Calculations on the (001) surface plane of orthorhombic ScCoSi (scandium cobalt silicide) [Pnma] (outermost layer Sc, subsurface Si) with r2SCAN yield a surface energy γ of 2.14 J m⁻².

Calculations on interstitial Cu in CsMgH3 [R-3m] with r²SCAN with HSE06 band edges yield a zero-phonon line energy E_ZPL for capture of an electron by the defect with charge +3 of 3.13 eV, a Franck-Condon shift d_FC for capture of an electron by a center of charge +3 of 1.63 eV, an average phonon energy for electron capture in charge state +3 of 75 meV, a classical electron capture barrier for charge state +3 of 0.35 eV, a vertical emission energy for radiative electron capture by the +3 state of 1.50 eV and a photoluminescence linewidth at 300 K for recombination of a conduction-band electron with the defect in charge state +3 of 0.87 eV.